Within r2SCAN meta-GGA, F diffusion along the W(110)/N-terminated TiN(111) coincidence interface (commensurate 14:13 interface supercell, rotated 0.8°, TiN strained 0.8%/-2.2%) (remark: this method missed its lab check; an idealized interface) is found to have an Em of the F–vacancy complex on W sites, ∥ [-111] of 2.57 eV and an Em of the F–vacancy complex on W sites, ∥ [1-12] of 2.57 eV.